According to r²SCAN, CsCl-type cobalt aluminide has a lowest plasmon of 19.43 eV.
At the r²SCAN level, Zr7In3N2 (space group Cmmm) shows a lowest plasmon of 15.08 eV and a width of hyperbolic range of 0.00 eV.
At the r²SCAN level, Fe2Al3Si3 (space group P2_1/c) shows a lowest plasmon of 19.73 eV and a width of hyperbolic range of 0.00 eV.
At the r²SCAN level, FeCo2Ga4 (space group I4/mmm) shows a lowest plasmon of 16.35 eV and a plasmonic quality −ε1/ε2 at 633 nm of 0.11.
At the r²SCAN level, B2 HoRh shows a lowest plasmon of 11.20 eV.
At the r²SCAN level, Nb2RuB2 (space group P4/mnc) shows a lowest plasmon of 23.49 eV and a width of hyperbolic range of 0.00 eV.
According to r²SCAN, YbPt (space group Pnma) has a lowest plasmon of 11.31 eV and a width of hyperbolic range of 0.00 eV.
According to r²SCAN, L12 Cu3Al (space group Pm-3m) has a lowest plasmon of 2.20 eV and a width of clear window above plasmon of 0.00 eV.
According to r²SCAN, MgNi2P (space group Pnma) has a lowest plasmon of 18.89 eV and a width of hyperbolic range of 0.00 eV.
At the r²SCAN level, RhIrAl2 (space group Fm-3m) shows a lowest plasmon of 20.16 eV.
At the r²SCAN level, Ni5SbP (space group P4/mmm) shows a lowest plasmon of 20.69 eV.
According to r²SCAN, Co3AlSi5 (space group C2/c) has a lowest plasmon of 19.86 eV.
At the r²SCAN level, Hf2CuAl3 (space group R-3m) shows a lowest plasmon of 16.22 eV and a width of hyperbolic range of 0.00 eV.
According to r²SCAN, Hf2NbC2 (space group C2/c) has a lowest plasmon of 19.86 eV and a width of hyperbolic range of 0.00 eV.
According to r²SCAN, gold (Au) (space group R-3m) has a lowest plasmon of 21.88 eV and a width of hyperbolic range of 0.00 eV.
According to r²SCAN, antiperovskite Ti3InN has a lowest plasmon of 15.57 eV.